Task: estimate the r2SCAN result for Al₂Rb₂Si₃O₁₀ (space group Fdd2).
Answer: optical permittivity ε_opt 2.31, ε_ion 5.64, refractive index n 1.52, refractive index anisotropy (Δn) 0.016, below-gap reflectance 0.043 and electronic polarisability 19.0 Å³ per formula unit

Q: What does r2SCAN+U and HSE06 give for MoBiF₆ (space group R3̄)?
A: The optical permittivity ε_opt is 2.66, the ε_ion is 5.36, the refractive index n is 1.63, the refractive index anisotropy (Δn) is 0.048, the below-gap reflectance is 0.058 and the electronic polarisability is 11.0 Å³ per formula unit.

Q: What does r2SCAN+rVV10 give for RbAs (space group P2₁2₁2₁)?
A: The F_vib(50 K) is 17 meV atom⁻¹, the F_vib(100 K) is 9 meV atom⁻¹, the F_vib(200 K) is -23 meV atom⁻¹, the F_vib(298 K) is -66 meV atom⁻¹, the F_vib(600 K) is -242 meV atom⁻¹ and the F_vib(1000 K) is -536 meV atom⁻¹.

Task: estimate the r2SCAN result for Al₄AuPt (space group P4/mmm).
Answer: TCR at 300 K 0.38 % per K, volume resistivity at 77 K 0.94 micro-ohm cm, 8 nm wire resistivity at 300 K along the best of three axes 18 micro-ohm cm, 300 K current-weighted mean free path of conduction electrons 15 nm, Drude lifetime τD at T = 300 K 12 fs and electronic thermal conductivity from the Wiedemann–Franz law at 300 K 110 W/(m·K)

Q: What does HSE06+SOC give for electrons in NaI (space group Fm-3m)?
A: The Seebeck coefficient α for a doping density of 1e+18/cm³ at 600 K is -416 uV/K, the Seebeck coefficient α for a doping density of 1e+19/cm³ at 600 K is -224 uV/K and the Seebeck coefficient α for a doping density of 1e+20/cm³ at 600 K is -76 uV/K.

Q: What does r2SCAN give for Sc₈C₃N (space group R3̄m)?
A: The critical temperature for superconductivity with Coulomb parameter μ* = 0.10 is 0.00 K and the critical temperature for superconductivity with Coulomb parameter μ* = 0.16 is 0.00 K.

Task: estimate the r2SCAN+SOC result for electron carriers in InCuTeS (space group I2₁2₁2₁) (remark: The undoped crystal's own electrons and holes change the coefficient by 10 μV/K or more up to 10¹⁸ per cm³ at 600 K and up to 10¹⁹ at 900 K, and the second set's often at heavier doping and lower temperature too. Those values hang on the gap, and on giving electrons and holes the same relaxation time. r2SCAN usually makes a gap too narrow. HSE06 gives these bands a gap of 0.71 eV).
Answer: Seebeck coefficient α for a doping density of 1e+18/cm³ at 300 K -150 uV/K, Seebeck coefficient α for a doping density of 1e+19/cm³ at 300 K -58 uV/K and Seebeck coefficient α for a doping density of 1e+20/cm³ at 300 K -30 uV/K

Q: What does r2SCAN give for Ga2Si2O7 (space group C2/m) (remark: has imaginary modes)?
A: The frequency of the most unstable phonon mode is -81 cm⁻¹, the ω_max is 1302 cm⁻¹ and the highest zone-centre LO frequency is 1302 cm⁻¹.

Task: estimate the r2SCAN+SOC result for hole-type charge carriers in ScBi₃O₆ (space group P2₁/c).
Answer: Seebeck coefficient α for a doping density of 1e+18/cm³ at 600 K 731 uV/K, Seebeck coefficient α for a doping density of 1e+19/cm³ at 600 K 533 uV/K, Seebeck coefficient α for a doping density of 1e+20/cm³ at 600 K 338 uV/K and Seebeck coefficient α for a doping density of 1e+21/cm³ at 600 K 155 uV/K

Q: What does HSE06+SOC give for hole-type charge carriers in 2H-carborundum (space group P6₃mc)?
A: The Seebeck coefficient α for a doping density of 1e+18/cm³ at 300 K is 575 uV/K, the Seebeck coefficient α for a doping density of 1e+19/cm³ at 300 K is 378 uV/K, the Seebeck coefficient α for a doping density of 1e+20/cm³ at 300 K is 189 uV/K and the Seebeck coefficient α for a doping density of 1e+21/cm³ at 300 K is 62 uV/K.

Task: estimate the r2SCAN result for CaTa₂O₆ (calcium metatantalate) (space group C2/m).
Answer: energy above the convex hull 46 meV atom⁻¹, cohesive energy 7.14 eV per atom, mass density 6.68 g/cm³ and spin-orbit-corrected formation energy per atom -3.241 eV per atom

Q: What does r2SCAN give for In₂CuCa (space group Cmcm)?
A: The rms displacement of Ca along the a axis at 298 K is 0.106 angstrom, the Ca rms displacement from equilibrium along b, ⟨u_b²⟩^(1/2), at 298 K is 0.103 angstrom, the 298 K rms displacement ⟨u_c²⟩^(1/2) of calcium atoms is 0.111 angstrom, the rms displacement of Cu along the a axis at 298 K is 0.097 angstrom, the Cu rms displacement from equilibrium along b, ⟨u_b²⟩^(1/2), at 298 K is 0.108 angstrom and the 298 K rms displacement ⟨u_c²⟩^(1/2) of copper atoms is 0.107 angstrom.

Q: What does r2SCAN+rVV10 and r2SCAN give for KB5O6(OH)4·2H2O (space group Aea2) (remark: signs depend on the cell's orientation)?
A: The piezoelectric modulus d15 is -1.4 pC/N, the piezoelectric modulus d24 is -7.6 pC/N, the piezoelectric modulus d31 is -0.5 pC/N, the piezoelectric modulus d32 is -5.1 pC/N and the piezoelectric modulus d33 is 6.1 pC/N.

Task: estimate the HSE06 result for In₂BaSe₂S₂ (space group Cccm).
Answer: optical permittivity ε_opt 5.17, refractive index n 2.27, refractive index anisotropy (Δn) 0.314, below-gap reflectance 0.151 and electronic polarisability 28.7 Å³ per formula unit

Task: estimate the r2SCAN+rVV10 and PBEsol+U result for CsMnSb (space group P4/nmm).
Answer: position of the strongest infrared absorption band 168 cm⁻¹, integrated intensity of the strongest infrared absorption band 244 km/mol, total infrared intensity 303 km/mol and maximum polar-mode LO frequency ωLO 192 cm⁻¹

Q: What does r2SCAN give for cubic SnNi₂U (remark: has imaginary modes)?
A: The frequency of the most unstable phonon mode is -28 cm⁻¹ and the ω_max is 166 cm⁻¹.

Task: estimate the r2SCAN+U and HSE06 result for ScZrMoO6 (space group P42nm).
Answer: elastic constant C11 270 GPa, elastic constant C12 184 GPa, elastic constant C13 155 GPa, elastic constant C33 388 GPa, elastic constant C44 95.8 GPa and elastic constant C66 193 GPa

Q: What does HSE06+SOC give for holes in CaSb2O4 (space group C2/m)?
A: The Seebeck coefficient α for a doping density of 1e+18/cm³ at 600 K is 643 uV/K, the Seebeck coefficient α for a doping density of 1e+19/cm³ at 600 K is 445 uV/K, the Seebeck coefficient α for a doping density of 1e+20/cm³ at 600 K is 250 uV/K and the Seebeck coefficient α for a doping density of 1e+21/cm³ at 600 K is 95 uV/K.

Task: estimate the HSE06 result for CrF₃ (chromic fluoride) (space group R3̄c).
Answer: optical permittivity ε_opt 2.58, refractive index n 1.61, refractive index anisotropy (Δn) 0.027, below-gap reflectance 0.054 and electronic polarisability 3.82 Å³ per formula unit
In the lab, CrF3 (R-3c) shows a refractive index of 1.568 (at 589 nm, in the basal plane).

Task: estimate the r2SCAN+SOC result for ZnCaSrSb₂ (space group Cmc2₁) (remark: The undoped crystal's own electrons and holes change the coefficient by 10 μV/K or more up to 10¹⁹ per cm³ at 600 K and up to 10¹⁹ at 900 K, and the second set's often at heavier doping and lower temperature too. Those values, of which some even have their sign reversed, hang on the gap, and on giving electrons and holes the same relaxation time. r2SCAN usually makes a gap too narrow. HSE06 gives these bands a gap of 0.42 eV).
Answer: intrinsic c-axis conductivity per unit relaxation time (σc/τ) at T = 300 K 0.0067 ×10¹⁸ per Ω m s, intrinsic c-axis conductivity per unit relaxation time (σc/τ) at T = 600 K 0.22 ×10¹⁸ per Ω m s and intrinsic c-axis conductivity per unit relaxation time (σc/τ) at T = 900 K 0.84 ×10¹⁸ per Ω m s

Task: estimate the r2SCAN result for Rh₅InS₈ (space group F4̄3m) (calculated at 600 K).
Answer: median MFP of heat-carrying phonons 12 nm, median phonon group velocity (heat-carrying modes) 2.4 km/s and κ-weighted median phonon relaxation time 3.8 ps

Q: What does HSE06+SOC give for electron carriers in BiLaS₃ (space group P2₁/m)?
A: The Seebeck coefficient α for a doping density of 1e+18/cm³ at 600 K is -526 uV/K, the Seebeck coefficient α for a doping density of 1e+19/cm³ at 600 K is -331 uV/K, the Seebeck coefficient α for a doping density of 1e+20/cm³ at 600 K is -158 uV/K and the Seebeck coefficient α for a doping density of 1e+21/cm³ at 600 K is -38 uV/K.

Task: estimate the r2SCAN+rVV10 and r2SCAN result for NdKSiS₄ (space group P2₁).
Answer: elastic constant C11 67.9 GPa, elastic constant C12 15.6 GPa, elastic constant C13 15.6 GPa, elastic constant C22 60.8 GPa, elastic constant C23 10.4 GPa and elastic constant C33 43.1 GPa

Task: estimate the r2SCAN result for perovskite sodium trifluorozincate.
Answer: Frohlich constant for electrons 4.33, conduction-band polaron binding energy 208 meV, electron-polaron mass m_pol 1.4 m₀ and mean energy of the longitudinal polar phonons 45 meV